Q: What does LDA give for Cu10In5B5Se18Br2 (space group P1) (far pair) (remark: doubtful: it includes the strain energy of another functional's geometry)?
A: The defect pairing energy (negative when pairing is favourable) is -0.722 eV.

Q: What does r2SCAN give for Mg11ScB4N12 (space group Cm, #8) (far pair) (remark: doubtful)?
A: The defect pairing energy (negative when pairing is favourable) is -0.313 eV.

Q: What does PBEsol give for Cd6SnSi5P9As3 (space group P1) (far pair)?
A: The defect pairing energy (negative when pairing is favourable) is -0.029 eV.

Task: estimate the TM result for Zr2Rh25 (space group I4/mmm, #139) (middle pair) (remark: doubtful: it includes the strain energy of another functional's geometry).
Answer: defect pairing energy (negative when pairing is favourable) 0.008 eV